Simulation summary

crystal	space group	theory	remark	softest optical mode frequency at q = 0 (negative if unstable) [cm-1]
RuRb2Cl5Br	I4mm	SevenNet-0 (machine-learned potential)	-	19.09
Y2ZrP3	I4/mmm	PET-OMat-S (machine-learned potential)	-	101.0
Ni6Pt	R-3m	EAM (force field)	-	47.36
Ni3Pd3Co	Imm2	DFT-PBEsol	-	76.79
InPt4Sc3	R-3m	PET-OMat-S (machine-learned potential)	-	38.36
Sc2SbS	R3m	DFT-PBEsol	-	126.1
Ga2ZnV	I-4m2	DFT-PBEsol	-	119.4
Cu2PdPt8	C2/m	DFT-PBEsol	-	79.73
SnPb4S3Se2	Imm2	DFT-PBEsol	-	-81.50
CoFe2B2	P4/mbm	DFT-r2SCAN	doubtful	182.2
Li2RbSbBr6	R-3	MACE-MPA-0 (machine-learned potential)	-	39.18
WSnS4	Cm	rVV10	-	44.99
AuPS2	Pm	rev-vdW-DF2	-	94.90
BiSc3Te2	Immm	PET-OMat-S (machine-learned potential)	-	38.15
BiAgSr2	Fm-3m	DFT-PBEsol	-	51.62
Mo3Zn2N	P4132	DFT-PBEsol	-	93.95
AuCaAs	P6_3mc	DFT-PBEsol	-	54.04
Al2InP2As	I-4m2	SevenNet-l3i5 (machine-learned potential)	-	84.99
Al3CuNi4	P4/mmm	PET-OMat-S (machine-learned potential)	-	111.7
BaAuSbTe3	P21/m	PET-MAD-S 1.6+D3(BJ) (machine-learned potential)	-	21.38
Ag4SrGe2	Cmmm	DFT-PBEsol	-	56.33
Pt2YCa	P4/mmm	DFT-PBEsol	-	74.01
LaSbO4	C2/c	DFT-PBEsol	-	97.58
CuGe3As4	Pmn2_1	DFT-PBEsol	-	45.61